DFT-r2SCAN run on CuPd4Mn3 (Fmmm) finished: resistivity times mean free path along worst axis = 23.3 ×10⁻¹⁶ Ω m²
DFT-r2SCAN run on Cu3Ni (Pmmm) finished: states at the Fermi level per eV per atom of its element (Ni 3d) = 0.85, states at the Fermi level per eV per atom of its element (Cu 3d) = 0.14
DFT-r2SCAN run on MoIn2Ba3O9 (P-3m1) finished: r2SCAN gap without the coupling = 2.04 eV
DFT-HSE06 run on Hg(ClO4)2·6H2O (P-3m1) finished: theoretical least direct gap = 5.64 eV, theoretical band gap with spin-orbit coupling = 5.54 eV, theoretical least direct gap with spin-orbit coupling = 5.54 eV
DFT-r2SCAN run on ordered Zr0.75Ti0.25Fe2 (R3m) finished: elastic constant (C11) = 258 GPa, elastic constant (C12) = 81.9 GPa, elastic constant (C13) = 74.2 GPa, elastic constant (C33) = 267 GPa, elastic constant (C44) = 79.4 GPa, elastic constant (C14) = -11.5 GPa
DFT-HSE06 run on PuAc3Rb3S8 (R-3m) finished: theoretical least direct gap = 2.10 eV
DFT-r2SCAN run on Sn2ZnAu (R3m) finished: volume = 23 Å³/atom
DFT-r2SCAN run on tetragonal PtO finished: interband ε2 (0.5 eV) = 2.2, interband ε2 (0.75 eV) = 0.98, interband ε2 (1 eV) = 0.65, interband ε2 (1.25 eV) = 2.4, interband ε2 (1.5 eV) = 12, interband ε2 (2 eV) = 2.9
DFT-r2SCAN run on Cr4CoAgSe8 (F-43m) finished: elastic constant (C11) = 101 GPa, elastic constant (C12) = 60.0 GPa, elastic constant (C44) = 24.3 GPa
r²SCAN+U shifted to the HSE06 gap run on dolomite-type CaCoC2O6 finished: refractive index at long wavelengths = 1.71, electronic permittivity = 2.92, refractive index at 589 nm = 1.73, birefringence at long wavelengths = 0.191, birefringence at 589 nm = 0.202, Abbe number = 54
DFT-r2SCAN run on Cu2Sc2Sb (P4/mbm) finished: states at the Fermi level = 0.34 per eV per atom
DFT-r2SCAN run on Sc2Pd4Zn3 (C2/m) finished: electrons per atom (filled shells, Sc 3d) = 1.9, band centre from the Fermi level (filled shells, Sc 3d) = -2.55 eV, electrons per atom (filled shells, Pd 4d) = 9.4, band centre from the Fermi level (filled shells, Pd 4d) = -3.45 eV, electrons per atom (filled shells, Zn 3d) = 10, band centre from the Fermi level (filled shells, Zn 3d) = -7.45 eV
r²SCAN+rVV10 run on TbTe (Fm-3m) finished: reflectance (450 nm) = 10 %, reflectance (550 nm) = 27 %, reflectance (633 nm) = 47 %, reflectance (650 nm) = 51 %
DFT-r2SCAN run on Sn4ZnPd3La2 (P-4m2) finished: interband ε2 (0.5 eV) = 54, interband ε2 (0.75 eV) = 29, interband ε2 (1 eV) = 21, interband ε2 (1.25 eV) = 16, interband ε2 (1.5 eV) = 14, interband ε2 (2 eV) = 17
DFT-r2SCAN run on PtPdSrGe2 (I-4m2) finished: unscreened plasma energy of free electrons = 5.28 eV, least unscreened plasma energy over polarisations = 5.12 eV, lowest plasmon = 14.21 eV, plasmonic quality −ε1/ε2 at 633 nm = 0.23, sunlight absorbed by an opaque piece = 40 %, daylight through a 10 nm film = 48 %
r²SCAN+rVV10 run on Rb3CePu3S8 (R-3m) finished: theoretical band gap = 0.0 eV
r²SCAN+U run on Tc2NiLiO8 (P-3m1) finished: volume = 13 Å³/atom
DFT-r2SCAN run on IrYCaGe2 (C2/m) finished: electrons per atom (filled shells, Ge 4p) = 3.2, band centre from the Fermi level (filled shells, Ge 4p) = -2.75 eV
DFT-r2SCAN run on W3Nd2O12 (C2/c) finished: mean Bader basin volume (Nd) = 16.2 Å³, mean Bader basin volume (W) = 10.1 Å³, mean Bader basin volume (O) = 15.1 Å³
DFT-HSE06 run on USrRbO4 (I4mm) finished: theoretical least direct gap = 3.72 eV
DFT-r2SCAN run on Y5CaSe6 (C2/m) finished: states at the Fermi level per eV per atom of its element (Ca 3d) = 0.25, states at the Fermi level per eV per atom of its element (Y 4d) = 0.81, states at the Fermi level per eV per atom of its element (Se 4p) = 0.067
r²SCAN+U shifted to the HSE06 gap run on FeCaBaF7 (P2/c) finished: refractive index at long wavelengths = 1.53, electronic permittivity = 2.35, refractive index at 589 nm = 1.55, birefringence at long wavelengths = 0.016, birefringence at 589 nm = 0.017, Abbe number = 63
DFT-r2SCAN run on La5CO4 (Immm) finished: colour CIELAB (L*) = 62, colour CIELAB (a*) = 12, colour CIELAB (b*) = 21, colour CIELAB (C*) = 24
r²SCAN+rVV10 run on Bi2GaS4Cl (C2/m) finished: mean electron mass = 0.34 m_e
DFT-r2SCAN run on CuPO3 (C2/m) finished: electrons per atom (filled shells, Cu 3d) = 9.7, band centre from the valence band top (filled shells, Cu 3d) = -1.14 eV, electrons per atom (filled shells, P 3p) = 1.1, band centre from the valence band top (filled shells, P 3p) = -8.57 eV, electrons per atom (filled shells, O 2p) = 4.8, band centre from the valence band top (filled shells, O 2p) = -6.32 eV
DFT-r2SCAN run on AlZnAg2 (Pmm2) finished: volume = 16 Å³/atom
r²SCAN+rVV10 run on C19H14NP (P-1) finished: mean electron mass = 7.00 m_e
r²SCAN+rVV10 run on Na2CeYTe4 (P2/m) finished: mean Bader charge (Na) = 0.86 e, mean Bader charge (Ce) = 1.70 e, mean Bader charge (Y) = 1.88 e, mean Bader charge (Te) = -1.32 e
r²SCAN+rVV10 run on TaCl5 (C2/m) finished: electrons per atom (filled shells, Ta 5d) = 3.3, electrons per atom (filled shells, Cl 3p) = 5.3, band centre from the valence band top (filled shells, Cl 3p) = -1.81 eV
DFT-r2SCAN run on PtRhMnMg (F-43m) finished: shear modulus = 74.4 GPa, Young's modulus = 192 GPa, Poisson ratio = 0.29, density = 10.7 g/cm³, hydrostatic bulk modulus = 154 GPa, universal anisotropy index = 0.55
r²SCAN+rVV10 shifted to the HSE06 gap run on SnBaS2 (P2_1/m) finished: refractive index at long wavelengths = 2.79, electronic permittivity = 7.76, refractive index at 589 nm = 2.94, birefringence at long wavelengths = 0.221, birefringence at 589 nm = 0.555, onset of direct absorption at 1 per μm = 1.38 eV
DFT-r2SCAN run on SnAuSc4O (Cmcm) finished: states at the Fermi level = 0.60 per eV per atom